IrBaGe3 (I4mm) by SG4 → N(E) within ~0.4 eV of EF 0.385 states/eV per atom
Ti3Te2 (I4/mmm), neutral titanium-site vacancy (10-fold site), supercell size: 45 atoms, chemical potential limit: Ti-rich by rVV10 → formation energy 2.23 eV
Heusler AlNi2Sc (110) surface, slab thickness = 8.5 Å by r2SCAN+rVV10 → workfunction 3.99 eV
Cu2CdSiS2Se2 (C2), Bi substituting for Cd, 1 in 4 by DFT-PBEsol (remark: doubtful) → total spin magnetic moment of the cell 0.222 Bohr magnetons, largest local spin magnetic moment μ_spin 0.057 Bohr magnetons
Bi10Se3 (R-3m), phosphorus substituting for selenium (3-fold site), sublattice concentration 1/12 by r2SCAN+D3(BJ) → lattice parameter a 4.376 Å, cell parameter along the c axis 76.69 Å, doped-site bond distance d_avg, averaged over the 3 nearest neighbours 2.771 Å, volumetric strain based on volume per atom -0.474 %
BaSrTiS4 (P21/m), Y substituting for Sr, 1 in 4 by DFT-r2SCAN → lattice parameter a 6.848 Å, cell length b 6.751 Å, cell parameter along the c axis 8.563 Å, doped-site bond distance d_avg, averaged over the 6 nearest neighbours 2.870 Å, volumetric strain based on volume per atom -1.670 %
PtNi5 (P4/mmm), (101) surface, 12.5 Å film by mBEEF (remark: doubtful: it includes the strain energy of another functional's geometry) → surface energy γ 1.58 J m-2
NbTi2Si6 (C222), arsenic substituting for silicon (14-fold site), sublattice concentration 1/24 by DFT-HSE06 → substitutional energy -0.23 eV
ZnAuCsTe2 (C2/m), gallium substituting for zinc, sublattice concentration 1/6 by OFR2 (remark: doubtful: it includes the strain energy of another functional's geometry) → substitutional energy 0.88 eV
Rh3GeBi2 (Cmc21), (100) surface, 11.6 Å film by optB88-vdW → workfunction 4.46 eV
InAu2Ni (P4/mmm), neutral nickel antisite on the indium site, 32-atom simulation cell, with respect to the elemental phases by optPBE-vdW (remark: doubtful: it includes the strain energy of another functional's geometry) → formation energy 0.19 eV
AlCo2Ti, (100) thin film, film thickness ~9 Å, plane indexed on the ordered lattice, Mg replacing the outermost Al atoms by DFT-PBEsol (remark: doubtful: the cells may be in different spin or electronic states, so their differences needn't come from the stated change) → magnetic moment per atom 0.16 μB/atom
A15 Mo3Ge (Pm-3n), Ti substituting for Mo, 1 in 24 by DFT-r2SCAN → N(E) within ~0.4 eV of EF 0.472 states/eV per atom
B2 AlOs (110) surface, slab thickness = 6.4 Å by r2SCAN+rVV10 → N(E) within ~0.2 eV of EF 0.914 states/eV per atom
Al3Ga2O8 (C2/m) by DFT-PBEsol → N(E) within ~0.4 eV of EF 0.385 states/eV per atom
W2Mo2GeSi7 (Cm), neutral Mo vacancy, 36-atom cell, from the pure elements by PET-OMAD-S (machine-learned potential) → formation energy 3.73 eV
Sn2In3RhSc3 (P31m), neutral rhodium antisite on the indium site, 27-atom simulation cell by DFT-HSE06 → N(E) within ~0.4 eV of EF 0.293 states/eV per atom
Pd3B2 (R-3c) by PET-OMAD-S (machine-learned potential) → bulk modulus B0 213 GPa
Sc6PTe3Se2 (C2/m) by MS-PBEl → N(E) within ~0.4 eV of EF 0.442 states/eV per atom
ZnAgSr2 (P4/mmm), neutral zinc-site vacancy, 32-atom simulation cell, with respect to the elemental phases by DFT-HSE06 (remark: doubtful: it includes the strain energy of another functional's geometry) → formation energy 0.51 eV
Ag5Pb2O6 (P-31m), Bi substituting for Ag (3-fold site), 1 in 10 by optB88-vdW → N(E) within ~0.4 eV of EF 0.245 states/eV per atom
TiNiAl5 (R3m), Ta substituting for Ti, 1 in 4 by DFT-HSE06 (remark: doubtful: it includes the strain energy of another functional's geometry) → substitutional energy 0.04 eV
Rh2LaB2N (I4/mmm), chlorine substituting for nitrogen, sublattice concentration 1/5 by r2SCAN+D3(BJ)-ATM → substitutional energy 1.80 eV
Al3Cu2 (P-3m1), hafnium substituting for copper, sublattice concentration 1/12 by DFT-PBEsol → N(E) within ~0.4 eV of EF 0.296 states/eV per atom